| Formula | Case | Functional | Remark | Average ion-clamped dielectric constant ε_∞ |
|---|---|---|---|---|
| Ca/Ta co-doped tetragonal ZrO2 (P42/nmc) with 6.25% Ca and 12.5% Ta on the cation sites | cell and ions relaxed to zero stress, single Zr26Ta4Ca2O64 SQS cell | r2SCAN | not checked against measurements; the tetragonal cell is distorted, and is tetragonal only on average; the cell is held, and may deform if free | 4.95 |
| tetragonal (P42/nmc) ZrO2 with Sc on 6.25% of the cation sites and Cl on 3.12% of the anion sites | stress-free, one quasi-random Zr30Sc2O62Cl2 cell | LDA | not checked against measurements; the tetragonal cell is distorted, and is tetragonal only on average | 5.55 |
| Y/Mo co-doped tetragonal Hf0.5Zr0.5O2 (P42/nmc) with 12.5% Y and 6.25% Mo on the cation sites | cell and ions relaxed to zero stress, single Hf13Zr13Y4Mo2O64 SQS cell | LDA | not checked against measurements; the tetragonal cell is distorted, and is tetragonal only on average | 5.44 |
| tetragonal (P42/nmc) HfO2 with S on 6.25% of the anion sites | stress-free, Hf32O60S4 cell | PBEsol | not checked against measurements; the tetragonal cell is distorted, and is tetragonal only on average | 5.47 |
| Hf0.5Zr0.5O2:(Zn,W) in the polar Pca2₁ phase, on 6.25% and 6.25% of cation sites respectively | cell and ions relaxed to zero stress, single Hf14Zr14Zn2W2O64 SQS cell | r2SCAN+rVV10 | not checked against measurements | 5.03 |
| monoclinic (P21/c) Hf0.5Zr0.5O2 with La on 9.38% of the cation sites and P on 9.38% of the cation sites | stress-free, one quasi-random Hf13Zr13La3P3O64 cell | LDA | not checked against measurements | 4.88 |
| P21/c monoclinic phase of Hf0.5Zr0.5O2 with La dopants on 12.5% of cation sites and Mo co-dopants on 6.25% | cell and ions relaxed to zero stress, single Hf13Zr13La4Mo2O64 SQS cell | LDA | not checked against measurements; the monoclinic phase is strongly distorted | 5.35 |
| tetragonal (P42/nmc) Hf0.5Zr0.5O2 with Ba on 6.25% of the cation sites and Nb on 12.5% of the cation sites | stress-free, one quasi-random Hf13Zr13Nb4Ba2O64 cell | r2SCAN+rVV10 | not checked against measurements; the tetragonal cell is distorted, and is tetragonal only on average; the cell is held, and may deform if free | 4.95 |
| Na-substituted m-phase ZrO2 (P21/c) with a Na cation fraction of 6.25% and a compensating O-vacancy fraction of 4.69% | cell and ions relaxed to zero stress, single Zr30Na2O61 SQS cell | PBEsol | not checked against measurements | 5.06 |
| Hf0.5Zr0.5O2:(Ge,Ce) in the polar Pca2₁ phase, on 3.12% and 3.12% of cation sites respectively | cell and ions relaxed to zero stress, single Hf15Zr15GeCeO64 SQS cell | HSE06 | not checked against measurements | 4.57 |
| polar orthorhombic (Pca21) ZrO2 with V on 3.12% of the cation sites and N on 1.56% of the anion sites | stress-free, one quasi-random Zr31VO63N cell | r2SCAN+rVV10 | not checked against measurements | 5.15 |